The (010) surface of GaAl3PSb3 [Cm] (4.2 Å film) was studied in DFT (PBEsol), where its IP equals 5.24 eV.

Within DFT (r2SCAN), a nanosheet of MnPtS4 [P2/m] (1L nanosheet) is found to have an IP of 6.33 eV.

A nanosheet of BiSbTe3 was studied in PBE+D3, where its IP equals 5.24 eV.

The (100) surface of InGaP2 [Pmn21] (8.1 Å film) was studied in HSE06@PBE, where its IP equals 5.86 eV.

Within HSE06@PBE, the InGaN2(100) surface [Pmn2_1] (5.0 Å slab) is found to have an IP of 6.14 eV.

Within DFT (PBE), the Mg2Zn2STe3(010) surface [Cm] (4.3 Å slab) is found to have an IP of 5.80 eV.

Within DFT (LDA), the Rb2CaHfSe4(010) surface [C2/m] (8.1 Å slab) is found to have an IP of 4.56 eV.

Within DFT (PBE), the MgSn2O3(010) surface [P2_1/m] (6.0 Å slab) is found to have an IP of 4.58 eV.